First-principles data

We ran r2SCAN on orthorhombic Cu-Au-Al compound Cu₂AuAl (space group Pmmn) and found that its 3d orbital population per Cu atom (occupied states) is 9.8, its DOS-weighted average of E − EF over occupied Cu 3d states is -3.18 eV, its 5d orbital population per Au atom (occupied states) is 9.6, its DOS-weighted average of E − EF over occupied Au 5d states is -5.73 eV, its 3p orbital population per Al atom (occupied states) is 2.7 and its DOS-weighted average of E − EF over occupied Al 3p states is -4.25 eV.